With detailed balance with unit sticking on optB88-vdW//rev-vdW-DF2, we obtain for cyclo[C(CH2CH3)(SiI3)CHCHCHCH] adsorbed on Co/Si-terminated CoSi2(110) (remark: the same calculation in rev-vdW-DF2 missed its lab check on binding energies) a log10 k_des(200 °C) in s⁻¹ of 5.0, a log10 k_des(300 °C) in s⁻¹ of 7.3 and a log10 k_des(400 °C) in s⁻¹ of 8.8.

With detailed balance with unit sticking on rev-vdW-DF2, we obtain for HI adsorbed on Al-terminated NiAl(100) (remark: this method missed its lab check on binding energies; some starts fell apart, so it may be short-lived) a log10 k_des(200 °C) in s⁻¹ of 11.3, a log10 k_des(300 °C) in s⁻¹ of 11.7 and a log10 k_des(400 °C) in s⁻¹ of 12.0.

With detailed balance with unit sticking on r2SCAN+rVV10//rev-vdW-DF2, we obtain for Al(CH3CH(CH2)CH3)2(dmap) adsorbed on Al/Cu-terminated θ-CuAl2(101) (dmap: 1-dimethylamino-2-propoxide) (remark: the same calculation in rev-vdW-DF2 missed its lab check on binding energies) a log10 k_des(200 °C) in s⁻¹ of -0.3, a log10 k_des(300 °C) in s⁻¹ of 3.0 and a log10 k_des(400 °C) in s⁻¹ of 5.3.

With detailed balance with unit sticking on optB88-vdW//rev-vdW-DF2, we obtain for C2H2 on Al-terminated Ni2Al3(10-11) (remark: the same calculation in rev-vdW-DF2 missed its lab check on binding energies) a log10 k_des(200 °C) in s⁻¹ of -13.9, a log10 k_des(300 °C) in s⁻¹ of -8.5 and a log10 k_des(400 °C) in s⁻¹ of -4.7.

Calculations on Al(C2H5)2(CH3O)/D0_23-ZrAl3(110) (Al-terminated) with detailed balance with unit sticking on RPBE//rev-vdW-DF2 (remark: the same calculation in rev-vdW-DF2 missed its lab check on binding energies; some starts fell apart, so it may be short-lived) yield a log10 k_des(200 °C) in s⁻¹ of 10.5, a log10 k_des(300 °C) in s⁻¹ of 11.9 and a log10 k_des(400 °C) in s⁻¹ of 12.9.

With detailed balance with unit sticking on RPBE//rev-vdW-DF2, we obtain for CH2CHCHCH2 adsorbed on Hf/N-terminated HfN(100) (remark: the same calculation in rev-vdW-DF2 missed its lab check on binding energies) a log10 k_des(200 °C) in s⁻¹ of 2.6, a log10 k_des(300 °C) in s⁻¹ of 5.2 and a log10 k_des(400 °C) in s⁻¹ of 7.0.

With detailed balance with unit sticking on rev-vdW-DF2, we obtain for CF3CHO adsorbed on the Ir(100) surface (remark: this method missed its lab check on binding energies) a log10 k_des(200 °C) in s⁻¹ of 3.3, a log10 k_des(300 °C) in s⁻¹ of 5.9 and a log10 k_des(400 °C) in s⁻¹ of 7.7.

With detailed balance with unit sticking on optB88-vdW//rev-vdW-DF2, we obtain for C2H2 adsorbed on Si-terminated ZrSi2(021) (axes c < a < b) (remark: the same calculation in rev-vdW-DF2 missed its lab check on binding energies) a log10 k_des(200 °C) in s⁻¹ of -8.3, a log10 k_des(300 °C) in s⁻¹ of -3.9 and a log10 k_des(400 °C) in s⁻¹ of -0.8.